Calculated properties

When Co3Ni3Cu (space group #160) is calculated with r²SCAN, the heat of formation is 0.02 eV per atom.